Computed values

amorphous InGaZnO4 of low density (4.75 g/cm³), O atom (neighbours Ga at 1.83 Å (which has 4 O), Zn at 1.90 Å (4 O), Ga at 1.96 Å (3 O); 2.8 Å from the defect) at interstitial H (charge -1; as H on metal; nearest metals Ga at 1.5 Å, Ga at 3.6 Å, Ga at 3.6 Å and Zn at 3.9 Å) by DFT (r2SCAN) (remark: such values missed their lab check; a learned potential made the glass; usually not the lowest form at this charge) -> ¹⁷O quadrupole coupling constant (C_Q) 5.75 MHz, electric-field-gradient (EFG) asymmetry η 0.45